Within LAK on r²SCAN geometries, an O atom (of a hydroxyl; neighbours Zn at 2.10 Å (which has 4 O), In at 2.18 Å (6 O), In at 2.35 Å (5 O); H at 0.996 Å; 1.0 Å from the defect) at interstitial H (charge +1; as a hydroxyl; nearest metals Zn at 2.2 Å, Zn at 2.5 Å, In at 2.6 Å, In at 2.8 Å and In at 2.8 Å) in non-crystalline In–Ga–Zn oxide with [In]:[Ga]:[Zn] = 1:1:2 (remark: such values missed their lab check; a learned potential made the glass) is found to have a ¹⁷O quadrupolar coupling constant C_Q of -4.62 MHz and an electric field gradient asymmetry parameter of 0.49.
Within DFT-r2SCAN, the [1-10] symmetric tilt boundary Σ17(334) in Cu (fcc) (remark: a lower structure may exist; may depend on the cell's size) is found to have a largest interstitial void radius, measured to the nearest nucleus of 1.91 Å.
Within HSE06 ΔSCF on r²SCAN geometries, an O atom (neighbours Ga at 1.86 Å (which has 4 O), Zn at 1.95 Å (4 O), In at 2.13 Å (6 O); 1.99 Å from the defect) at an O vacancy (charge +2; the missing O was bonded to 2 Ga and 1 Zn; nearest metals Ga at 2.1 Å, Zn at 2.2 Å, Ga at 2.6 Å, Zn at 3.0 Å and In at 3.2 Å) in InGaZnO4 with an amorphous structure (remark: not checked against measurements; a learned potential made the glass; without the cell's charged background, about 0.2 eV higher per unit of positive charge) is found to have an O 1s binding energy relative to the average for oxygen in the defect-free film of 0.29 eV.
Within HISS, a substitutional Li impurity at the In site (LiIn) in zinc-blende indium monophosphide (net spin 0 μB at charge 0 and 1 μB at charge -1) (remark: one vibration describes it poorly; such values missed their lab check) is found to have an effective phonon energy ħΩ in charge state 0, along the 0/-1 configuration coordinate of 33 meV, a SHR in charge state -1, from the geometry of charge state 0 of 77 and an effective phonon energy ħΩ in charge state -1, along the 0/-1 configuration coordinate of 26 meV.
The reaction SiMe3(NMe2) → C5H14NSi* + H* (by C-H scission; SiMe3(NMe2) = (dimethylamino)trimethylsilane) on clean Ru(0001) (1.01 nm² cell) was studied in r²SCAN+rVV10 (remark: this method missed its lab check on barriers), where its activation barrier from the adsorbed state equals 0.30 eV and its transition-state energy relative to the separated reactants equals -1.16 eV.
A surface Zn atom (bonded to 3 O, and to N of the adsorbate; 0.1 Å below the adsorbate-free surface's top heavy atom; one of 2 alike) beside the adsorbed product of the step Hf(NEtMe)4 → Hf(NEtMe)3* + NEtMe* on clean (10-10) surface of wurtzite ZnO (coverage 0.75 per nm²) was studied in PBEsol ΔSCF on r²SCAN+rVV10 geometries (remark: its lab check passed, but had no case like this; its calibration, in a metal, may not carry over; the product may have lower forms), where its Zn 2p3/2 BE (vs. E_vac of the adsorbate-free surface, one-point calibration to experiment) equals 1026.36 eV.
Within HSE06-D3//r²SCAN+rVV10, NO adsorbed on bare α-quartz SiO2(0001), closed by siloxane bridges (coverage 0.70 per nm², intact) (remark: not checked against measurements) is found to have an adsorption energy, negative when adsorption is favourable of -0.13 eV.
the dissociation step *RhCl(CO) → *RhCl + *CO on N/Rh(111) with 6.0 N atoms per nm² already on the surface (1.01 nm² cell) was studied in harmonic transition-state theory on RPBE//rev-vdW-DF2 (remark: the layer has a lower arrangement that the search missed; the barrier may be too high, as the path starts above the reactants' lowest state; the layer rearranges into a higher form than its reference, and a lower one may exist), where its log10(k1/s⁻¹), forward step, T = 200 °C equals 1.4, its log10(k1/s⁻¹), forward step, T = 300 °C equals 3.2, its log10(k1/s⁻¹), forward step, T = 400 °C equals 4.6 and its log10 of the reverse rate constant in s⁻¹ at 300 °C, per site at unit coverages equals 4.3.
NH3 adsorbed on Ni/Si-terminated NiSi(111) was studied in detailed balance with unit sticking on rev-vdW-DF2 (remark: this method missed its lab check on binding energies), where its log₁₀ of the desorption rate coefficient in s⁻¹ at 200 °C equals 4.2, its log₁₀ of the desorption rate coefficient in s⁻¹ at 300 °C equals 6.1 and its log₁₀ of the desorption rate coefficient in s⁻¹ at 400 °C equals 7.5.
Within r²SCAN+rVV10, a 6-atom W cluster on bare GaN(10-10) (lowest heaped or upright form) is found to have a shortest intracluster W–W distance of 2.31 Å, a d_min to surface N of 2.06 Å, a cluster charge by Bader (QTAIM) partitioning of 1.85 e, a cluster net spin magnetic moment from Hirshfeld analysis of 0.0 μ_B and an E_adh (vs. isolated cluster at its as-adsorbed geometry, positive if bound) of 11.83 eV.
the reaction CoCl2* → CoCl* + Cl* on Al/Co-terminated CoAl(110) was studied in harmonic transition-state theory on rev-vdW-DF2 (remark: this method missed its lab check on barriers; the program warned about an electronic state; it probably has a faster way to split; no saddle was found on the path), where its log10 of the reverse rate constant in s⁻¹ at 300 °C, per site at unit coverages equals 8.0.
Within HSE06 on r²SCAN geometries, an O atom (bonded to 3 Ga; 2.65 Å from the defect) at interstitial H (charge -1; as H on metal; nearest metals Ga at 1.6 Å, Zn at 2.1 Å, In at 2.7 Å, Zn at 3.2 Å and Ga at 3.3 Å) in amorphous In-Ga-Zn oxide (In:Ga:Zn = 1:3:6) (remark: such values missed their lab check; a learned potential made the glass; usually not the lowest form at this charge; includes a lasting rearrangement of the glass) is found to have a ¹⁷O quadrupolar coupling constant C_Q of 5.40 MHz.
Within r²SCAN+rVV10, the reaction O(surface) + 2 HCl(g) → 2 Cl(surface) + H2O(g) on initially bare α-Al2O3(0001), after replacing 5.1 O per nm² by 2 Cl each (1.37 nm² cell) (remark: not checked against measurements; a rebuilt layer, which a real surface needn't reach) is found to have an average reaction energy from zero to this coverage of -0.90 eV and a mean ΔE_rxn from 2.9 nm⁻² up to this coverage of -0.10 eV.
An In atom (with a share of the trapped electrons; neighbours O at 2.21, 2.22, 2.24, 2.40 and 2.46 Å; nearest metal Zn at 3.02 Å; 2.93 Å from the defect) at interstitial H (charge -1; as a hydroxyl; nearest metals In at 2.6 Å, Zn at 2.6 Å, In at 2.6 Å, Zn at 2.7 Å and In at 2.9 Å) in amorphous InZnO_x (In/Zn = 1/1) was studied in HSE06 on r²SCAN geometries (remark: such values missed their lab check, which had only other elements; a learned potential made the glass; it may ionize in a larger cell; metals trap two of the electrons, and in HSE06 such forms are almost never as stable as charge +1), where its ¹¹⁵In quadrupole coupling C_Q (eQV_zz/h) equals 202 MHz and its electric field gradient asymmetry parameter equals 0.30.
the reaction Co(CH2CHCH2)(CO)3* → Co(CH2CHCH2)(CO)2* + CO* on Si-terminated CoSi2(111) was studied in harmonic transition-state theory on r²SCAN+rVV10//rev-vdW-DF2 (remark: the same calculation in rev-vdW-DF2 missed its lab check on barriers; an adsorbed state has a lower form, perhaps behind a barrier), where its log10(k1/s⁻¹), forward step, T = 200 °C equals 10.2, its log10(k1/s⁻¹), forward step, T = 300 °C equals 10.4 and its log10(k1/s⁻¹), forward step, T = 400 °C equals 10.4.
Within rev-vdW-DF2, SiHI3 adspecies on the Si termination of NiSi2(111) (remark: this method missed its lab check) is found to have a surface binding energy of the adsorbate, Eb (negative if bound) of -0.69 eV and a reaction energy to form it from the gases HI, SiH4 and H2 of -2.71 eV.
the gas-phase dissociative electron attachment e⁻ + PtMe3(OH) → PtMe3⁻ + OH was studied in CCSD(T)//ωB97X-D3(BJ) (remark: not checked against measurements), where its 0 K thermochemical threshold energy equals 1.09 eV.
Within binary-encounter-Bethe (BEB) theory on Hartree-Fock orbitals with an ωB97M-V threshold, gaseous WO(NMe2) (name: (dimethylamido)oxotungsten) (remark: not checked against measurements; Hartree-Fock's electronic state may differ from DFT's) is found to have a peak total electron-impact ionisation cross-section of 13.7 Å² and an electron ionization (EI) cross-section peak energy of 78 eV.
Li migration by the vacancy mechanism in MoSi2 (space group I4/mmm) (on Si's site, paired with a vacancy of Si) was studied in PBEsol on r²SCAN geometries (remark: the same calculation in r2SCAN missed its lab check; may not be converged with the cell's size), where its Ea for diffusion at constant cv equals 1.02 eV.
Within DFT-r2SCAN, interstitial N at the coincidence interface of Si-terminated CoSi2(111) with N-terminated WC-type TaN(0001) (one solute atom per 0.86 nm², matched at 7:12 surface cells, rotated by 10.9°, TaN strained by -2.2% and -2.2%) (remark: not checked against measurements; an idealized interface, with no sites tried inside the TaN; a lower structure may exist; the clean interface may be only metastable; the conductor would break within itself first; the fracture surfaces are metastable) is found to have an E_seg^FS, interstitial solute from bulk CoSi2 to the TaN fracture surface (negative = bound) of -1.03 eV.
Within r²SCAN+rVV10//rev-vdW-DF2, the CH2CHCH adsorbate on the Al/Rh-terminated RhAl(110) facet (remark: the same calculation in rev-vdW-DF2 missed its lab check) is found to have a reaction energy of formation from gaseous CH4 and gaseous H2 of 3.45 eV.
The initial uptake of MoO2Cl2 after the inhibitor butanethiol (100 Pa; a full layer wherever it stays) on bare TiC(100) versus amorphous HfO2 with 6.7 OH per nm² (precursor at 10 Pa) was studied in transition-state theory on rev-vdW-DF2//r²SCAN+rVV10 (no better than guessing on published processes) (remark: this method missed its lab check on sticking probabilities; first steps on ideal surfaces, not a film's selectivity; one patch of a glass that a learned potential made; the limits are for a further step that takes 1 s or no time; this approach missed its lab check on selectivity), where its lower bound on log10 of the TiC(100):HfO2 uptake-rate ratio at 250 °C equals 1.1 and its upper bound on log10(r_TiC(100)/r_HfO2) at 250 °C equals 4.9.
Within scalar-relativistic r²SCAN, the Mg–Pt pair (neutral atoms, isolated) (lowest electronic state found, relative to the separate atoms) (remark: not checked against measurements) is found to have a V(r = 0.6 Å) of 761.2 eV, a V(r = 0.7 Å) of 448.7 eV and a V(r = 0.8 Å) of 275.3 eV.
Within RPBE, iridium cluster (n = 4) on a bare WC(0001) substrate with an tungsten-terminated surface (lowest form found, unreacted with the surface) (remark: the same calculation in r2SCAN+rVV10 missed its lab check; a larger cell may hold a lower, longer shape) is found to have a binding energy per atom relative to isolated adatoms (positive = bound) of 0.17 eV, an E_(N−1) + E1 − EN (adsorbed clusters and isolated adatom) of 0.28 eV, an E/atom above the bulk metal of -0.24 eV, a binding energy per atom relative to free atoms (positive = bound) of 6.77 eV and an energy to split into supported clusters of 2 and 2 atoms of 0.83 eV.